{"compound": "calcium peroxide", "space_group": "#15", "system": "(10-1) surface plane", "method": "r2SCAN", "E_vac − E_VBM [eV]": 5.25}
{"compound": "MgZnSiO4", "space_group": "#62", "system": "(100) surface plane", "method": "r2SCAN", "E_vac − E_VBM [eV]": 5.40}